Simulation summary

When SiMe3(OH) adsorbed on bare W(110) (molecular adsorption, coverage 0.88 nm⁻²) is calculated with rev-vdW-DF2, the minimum O-W distance between adsorbate O and surface W is 2.21 Å.